Compound  Case  Theory  Internuclear distance of the Zr–Cl bond [angstrom]  Shortest Zr–OH bond length [angstrom]  Maximum Zr–OH bond distance [angstrom]  Zirconium–water bond length [angstrom]
[ZrCl(OH)3(H2O)2] in water  distorted octahedral coordination, spin singlet  B3LYP-D4/C-PCM with no outer waters  2.560  1.985  2.004  2.350